Simulation summary

According to HSE06, hexagonal CaH2 (P63/mmc starting geometry) has a strong-absorption onset (α = 10 μm⁻¹) of 3.610 eV, a 589 nm reflectivity of 13.70 %, a n(589 nm) of 2.176, an imaginary refractive index (589 nm) of 0.000, a n(193 nm) of 2.406 and an imaginary refractive index (193 nm) of 1.957.